First-principles data

crystal & space group & case & method & result \\
\hline
MgRh6P4 & No. 187 & wavelength: 633, thickness: 10 & r2SCAN meta-GGA & reflectance R at λ = 633 nm 49 %; plasmonic quality factor −ε_1/ε_2 at 633 nm 0.00; lightness in CIE L*a*b* colour space 73; color coordinate a* 3; b* -1; chroma √(a*² + b*²) 3 \\
TaRuPt4Si & No. 123 & wavelength: 633, thickness: 10 & r2SCAN meta-GGA & reflectance R at λ = 633 nm 57 %; plasmonic quality factor −ε_1/ε_2 at 633 nm 0.00; lightness in CIE L*a*b* colour space 80; color coordinate a* 1; b* -1; chroma √(a*² + b*²) 1 \\
BaSrNb2O6 & No. 123 & - & r2SCAN meta-GGA & reflectance R at λ = 633 nm 80 %; mean interband contribution to Im ε between 800 and 2500 nm 0.4; volume-normalized absorption cross-section of a small spherical particle in water, averaged over λ = 700–1350 nm 52.9 μm² per μm³; volume-normalized absorption cross-section of a small spherical particle in water, averaged over λ = 400–700 nm 11.0 μm² per μm³ \\
BaAuSb & No. 194 & wavelength: 633, thickness: 10 & r2SCAN meta-GGA & reflectance R at λ = 633 nm 51 %; plasmonic quality factor −ε_1/ε_2 at 633 nm 0.00; lightness in CIE L*a*b* colour space 76; color coordinate a* -3; b* 10; chroma √(a*² + b*²) 11 \\